DFT results

CaMnO<sub>3</sub> (Pnma) (↑↓↑↓ spin stacking of (110) planes) was studied in DFT-r2SCAN, where its density ρ equals 4.612 g/cm³ and its average nearest-neighbour interatomic distance equals 1.980 Å. InBAs<sub>2</sub> (P-4m2) was studied in DFT-PBE, where its density ρ equals 5.479 g/cm³, its average nearest-neighbour interatomic distance equals 2.302 Å, its a-axis lattice constant equals 3.784 Å, its lattice parameter c equals 5.831 Å and its mean distance between the indium site and the 4 closest atoms equals 2.606 Å. Within DFT-PBEsol, fluorite-type CoSi2 (Fm-3m) (-0.8% biaxial strain in the (001) plane) is found to have a density ρ of 5.128 g/cm³, an average nearest-neighbour interatomic distance of 2.296 Å, a minimum first-shell distance around Co of 2.296 Å, a maximum first-shell Co–neighbour separation r<sub>max</sub> of 2.296 Å and an out-of-plane strain normal to (001) of 1.059 %. Experimentally, unstrained CoSi2 (cubic, Fm-3m) has a density of 4.954 g/cm³. Mo2S3Se (P-6m2) was studied in PBE+D3(BJ), where its density ρ equals 5.692 g/cm³, its average nearest-neighbour interatomic distance equals 2.432 Å, its a-axis lattice constant equals 3.179 Å and its lattice parameter c equals 24.47 Å. antifluorite Li<sub>2</sub>Se (+1.5% (110) biaxial strain) was studied in DFT-PBE, where its density ρ equals 2.783 g/cm³, its average nearest-neighbour interatomic distance equals 2.606 Å, its minimum first-shell distance around Se equals 2.606 Å, its maximum first-shell Se–neighbour separation r<sub>max</sub> equals 2.635 Å and its out-of-plane strain normal to (110) equals -0.667 %. When unstrained Li2Se (Fm-3m) is measured, the density is 2.91 g/cm³. Nb3MnSe6 (P6322) was studied in DFT-PBEsol, where its density ρ equals 6.848 g/cm³, its average nearest-neighbour interatomic distance equals 2.551 Å, its a-axis lattice constant equals 5.985 Å, its lattice parameter c equals 12.63 Å and its mean distance between the manganese site and the 6 closest atoms equals 2.537 Å. Within DFT-PBE, zinc-blende HgTe (-0.8% uniaxial strain parallel to [110]) is found to have a density ρ of 7.412 g/cm³, an average nearest-neighbour interatomic distance of 2.878 Å, a minimum first-shell distance around Te of 2.878 Å, a maximum first-shell Te–neighbour separation r<sub>max</sub> of 2.881 Å and a mean strain normal to the load axis of 0.267 %. As measured, unstrained HgTe (coloradoite, F-43m) has a density of 8.09 g/cm³ (calculated from X-ray cell). ScGa<sub>2</sub>AlO<sub>6</sub> (R3) (R3-ordered, unlike-pair fraction 50%) was studied in DFT-PBE, where its density ρ equals 5.040 g/cm³, its average nearest-neighbour interatomic distance equals 1.939 Å, its a-axis lattice constant equals 5.074 Å and its lattice parameter c equals 27.25 Å. Within DFT-PBEsol, MnPtAgPb (F-43m) is found to have a density ρ of 13.22 g/cm³, an average nearest-neighbour interatomic distance of 2.846 Å, an a-axis lattice constant of 6.572 Å and a mean distance between the lead site and the 8 closest atoms of 2.846 Å. Within DFT-PBEsol, pyrochlore Cd<sub>2</sub>Ta<sub>2</sub>O<sub>7</sub> (+3% (110) biaxial strain) is found to have a density ρ of 7.956 g/cm³, an average nearest-neighbour interatomic distance of 2.056 Å, a minimum first-shell distance around O of 1.941 Å, a maximum first-shell O–neighbour separation r<sub>max</sub> of 2.315 Å and an out-of-plane strain normal to (110) of -2.068 %. Cu<sub>2</sub>HgO<sub>4</sub> (I4<sub>1</sub>/amd) was studied in DFT (LDA), where its density ρ equals 7.889 g/cm³, its average nearest-neighbour interatomic distance equals 1.880 Å, its a-axis lattice constant equals 5.434 Å, its lattice parameter c equals 11.17 Å and its mean distance between the mercury site and the 4 closest atoms equals 2.203 Å. Within PBE+D3(BJ), P<sub>2</sub>TeO<sub>8</sub> (Pnnm) (initial symmetry P21/c) is found to have a density ρ of 3.897 g/cm³, an average nearest-neighbour interatomic distance of 1.582 Å, an a-axis lattice constant of 6.785 Å, a lattice parameter b of 7.659 Å, a lattice parameter c of 5.208 Å and a minimum pair distance r<sub>min</sub> around Te sites of 1.948 Å. Within DFT-PBEsol, CaSrNb<sub>2</sub>O<sub>6</sub> (P4/mmm) is found to have a density ρ of 5.316 g/cm³, an average nearest-neighbour interatomic distance of 2.164 Å, an a-axis lattice constant of 5.658 Å, a lattice parameter c of 3.996 Å and a mean distance between the niobium site and the 6 closest atoms of 2.000 Å. Within DFT-PBEsol, Ti<sub>3</sub>NbNi<sub>2</sub>Al<sub>6</sub> (P2/m) is found to have a density ρ of 4.891 g/cm³, an average nearest-neighbour interatomic distance of 2.557 Å, an a-axis lattice constant of 7.195 Å, a lattice parameter b of 2.905 Å, a lattice parameter c of 8.935 Å and a lattice parameter β (conventional cell) of 110.3 deg. TaWTe<sub>4</sub> (P-6m2) was studied in rev-vdW-DF2, where its density ρ equals 9.250 g/cm³, its average nearest-neighbour interatomic distance equals 2.770 Å, its a-axis lattice constant equals 3.604 Å, its lattice parameter c equals 13.96 Å and its mean distance between the tellurium site and the 3 closest atoms equals 2.770 Å. Within DFT-PBE, SnBi (R-3m) is found to have a density ρ of 8.994 g/cm³, an average nearest-neighbour interatomic distance of 3.476 Å, an a-axis lattice constant of 3.519 Å, a lattice parameter c of 16.93 Å and a minimum pair distance r<sub>min</sub> around Bi sites of 3.476 Å. Hg<sub>6</sub>S<sub>5</sub>Se (P3m1) was studied in DFT-PBEsol, where its density ρ equals 7.646 g/cm³, its average nearest-neighbour interatomic distance equals 2.559 Å, its a-axis lattice constant equals 4.194 Å, its lattice parameter c equals 20.57 Å and its mean distance between the mercury site and the 4 closest atoms equals 2.570 Å. Within DFT-PBEsol, GeBi<sub>2</sub>S<sub>4</sub> (I-4m2) is found to have a density ρ of 6.137 g/cm³, an average nearest-neighbour interatomic distance of 2.716 Å, an a-axis lattice constant of 5.542 Å, a lattice parameter c of 10.90 Å and a mean distance between the bismuth site and the 6 closest atoms of 2.781 Å. Zn2SSe (P-4m2) was studied in DFT-r2SCAN, where its density ρ equals 4.762 g/cm³, its average nearest-neighbour interatomic distance equals 2.373 Å, its a-axis lattice constant equals 3.905 Å, its lattice parameter c equals 5.531 Å and its minimum pair distance r<sub>min</sub> around Zn sites equals 2.352 Å. In<sub>2</sub>B<sub>2</sub>N<sub>3</sub>As (P-6m2) was studied in rev-vdW-DF2, where its density ρ equals 5.658 g/cm³, its average nearest-neighbour interatomic distance equals 1.872 Å, its a-axis lattice constant equals 3.548 Å, its lattice parameter c equals 9.915 Å and its mean distance between the indium site and the 3 closest atoms equals 2.099 Å. Zn<sub>6</sub>Cu<sub>2</sub>CO (P4/mmm) was studied in DFT-PBE (remark: doubtful), where its density ρ equals 6.459 g/cm³ and its lattice parameter c equals 8.526 Å. Within DFT-PBEsol, RuCo2Pt3Ni2 (P4mm) is found to have a density ρ of 15.17 g/cm³, an average nearest-neighbour interatomic distance of 2.579 Å, an a-axis lattice constant of 2.644 Å and a mean distance between the ruthenium site and the 12 closest atoms of 2.569 Å. Within DFT-r2SCAN, InGaO<sub>3</sub> (R32) is found to have a density ρ of 6.929 g/cm³, an average nearest-neighbour interatomic distance of 2.026 Å, an a-axis lattice constant of 5.268 Å, a lattice parameter c of 13.91 Å and a mean distance between the oxygen site and the 4 closest atoms of 2.101 Å. Ge<sub>2</sub>C (P-3m1) was studied in DFT-PBE, where its density ρ equals 5.502 g/cm³, its average nearest-neighbour interatomic distance equals 2.041 Å, its a-axis lattice constant equals 3.506 Å, its lattice parameter c equals 8.921 Å and its mean distance between the carbon site and the 4 closest atoms equals 2.090 Å.